Calculated properties

crystal & space group & system & functional & magnetic moment [μB/atom] \\
\hline
TiV2NbO8 & Pm & +2% isotropic strain within the (010) plane & DFT-r2SCAN & 0.2 \\